DFT results

LAK + Landauer transport run on interstitial O at the (10 -9 -1 7)/(5 -11 6 7) asymmetric grain boundary (22°) of hcp Ru, site no. 26 of 136 in order of increasing energy from a machine-learning potential, 0.84 solutes per nm² (remark: the same calculation in r2SCAN missed its lab check on pure metals' clean boundaries; the solute changed the boundary's structure) finished: additional specific resistance due to the solute = -0.012 fΩ m², RA = 0.652 fΩ m², mean electron reflection probability for incidence from the (10 -9 -1 7) grain = 50.3 %, mean electron reflection probability for incidence from the (5 -11 6 7) grain = 51.5 %, Landauer–Büttiker conductance per unit area = 0.7815 ×10¹⁵ S/m²
r2SCAN + Landauer transport run on magnesium impurity in the Σ = 5 (001) twist grain boundary of bcc molybdenum, substituted for Mo, areal solute concentration 1.01 atoms/nm² (remark: this method missed its lab check on pure metals' clean boundaries; may not be converged) finished: additional specific resistance due to the solute = -0.020 fΩ m², RA = 1.10 fΩ m², mean probability of electron backscattering at the interface = 57.5 %, Landauer–Büttiker conductance per unit area = 0.5251 ×10¹⁵ S/m²
r2SCAN + Landauer transport run on W at the Σ11 (113)[1-10] symmetric tilt grain boundary in fcc Cu, substituted for Cu, areal solute concentration 3.14 atoms/nm² (remark: this method missed its lab check on pure metals' clean boundaries; may not be converged) finished: additional specific resistance due to the solute = 1 fΩ m², RA = 1.06 fΩ m², mean probability of electron backscattering at the interface = 54.7 %, Landauer–Büttiker conductance per unit area = 0.5133 ×10¹⁵ S/m²
r2SCAN + Landauer transport run on substitutional Co on Ru sites at the Σ3 (111)[1-10] STGB in CsCl-structured RuAl, with 3.24 solute atoms per square nanometre (remark: this method missed its lab check on pure metals' clean boundaries; the functionals differ widely on the added resistance; what a magnetic solute adds depends strongly on the functional; the functionals differ on the solute's moment; may not be converged) finished: additional specific resistance due to the solute = 0.070 fΩ m², RA = 1.58 fΩ m², mean probability of electron backscattering at the interface = 68.6 %, Landauer–Büttiker conductance per unit area = 0.4352 ×10¹⁵ S/m²